1. interstitial H near the interface of nitrided SiO2 on 4H-SiC(11-20), 0.2 Å into the 4H-SiC from interface 1, bonded to 1 N at charge +1, bonded to 1 Si at charge -1: TASK (remark: one site in one model; one charge is only metastable; the same calculation in HSE06 missed its lab check) E(+1/0) − EV in terms of the 4H-SiC valence band edge 3.89 eV
2. C on Si's site near the interface of Al2O3 on 4H-SiC(0001), 1.0 Å into the 4H-SiC from interface 1, the Si face, (0001), of 4H-SiC against Al2O3, at a site bonded to 3 C + 1 O: HSE06 (remark: one site in one model; one charge is only metastable; includes a wider rearrangement of the stack; this method missed its lab check) E(+2/0) − EV in terms of the 4H-SiC valence band edge -0.06 eV, +2/0 ionization level below the CBM of 4H-SiC 3.20 eV, E(+2/0) − EV, with EV of amorphous Al2O3 1.53 eV, E_CBM(a-Al2O3) − ε(+2/0) 3.90 eV, E(+1/0) − EV in terms of the 4H-SiC valence band edge -0.28 eV, +1/0 ionization level below the CBM of 4H-SiC 3.42 eV